Calculated properties

When Ta5WN6 [Cm] is calculated with r2SCAN meta-GGA, the density of states within about 0.4 eV of the Fermi level is 0.237 states/eV per atom.
When ordered Ta0.5Nb0.5P [Pmm2] is calculated with r2SCAN+rVV10, the energy of formation is -1.07 eV per atom.
We ran PW91 on KMgBi [P4/nmm] and found that its volume is 34.5 Å³ per atom.
When HfTi2VS8 [P2/m] is calculated with DFT (PBEsol), the net moment is 0.07 μB per atom.
We ran HSE06@PBE on a sheet of GeBi2Te4 (remark: doubtful) and found that its electron affinity is 4.56 eV.
We ran SevenNet-l3i5 (machine-learned potential) on ordered Zr0.75Hf0.25O2 [Pmm2] (uniaxial strain ∥ [100]: +1.5%) and found that its energy relative to the unstrained cell is 1.514 meV/atom and its uniaxial stress, positive in tension is 2.760 GPa.
When cesium thallium trichloride [Fm-3m] (uniaxial strain ∥ [111]: +2%, transverse dimensions constant) is calculated with r2SCAN meta-GGA, the mean distance to the nearest neighbour is 2.918 Å, the shortest distance from Cl to its first shell of neighbours is 2.614 Å and the longest distance from Cl to its first shell of neighbours is 2.614 Å.
We ran AM05 on Pb2SnTiSe6 [Pmm2] and found that its density of states within about 0.2 eV of the Fermi level is 0.149 states/eV per atom.
We ran MACE-MPA-0+D3(BJ) (machine-learned potential) on La2PbTiO6 [R-3] (+2.4% (0001) biaxial strain) and found that its volume is 15.3 Å³ per atom.
We ran GLLB-SC on Mg3PAs [Cmme] (-3% biaxial (100) strain at constant perpendicular cell length) and found that its calculated band gap is 1.74 eV.
When Sc3In2AlN6 [Cm] is calculated with DFT (PBE), the calculated band gap is 1.37 eV.
When V7HgO12 [C2/m] is calculated with PBE+U, the largest spin moment on one atom is 1.930 μB.
When ordered Zr0.25Hf0.75Si [Pmm2] (in the unit cell of ZrTa3Si4) is calculated with rSCAN (remark: doubtful), the density of states within about 0.2 eV of the Fermi level is 0.537 states/eV per atom.
We ran r2SCAN meta-GGA on HfZr3Au6In6 [I-42m] (-2.4% biaxial strain in the (001) plane) (remark: doubtful) and found that its energy relative to the unstrained cell is 12.35 meV/atom.
When NbAl2 [I4/mmm] (at 3 gigapascals) is calculated with DFT (PBEsol), the density of states within about 0.2 eV of the Fermi level is 0.705 states/eV per atom and the mean Fermi velocity is 4.544 10⁵ m/s.
We ran PET-MAD-S 1.6 (machine-learned potential) on SnBi2Se4 [Fmmm] and found that its energy relative to the I-4m2 order is 42.41 meV/atom.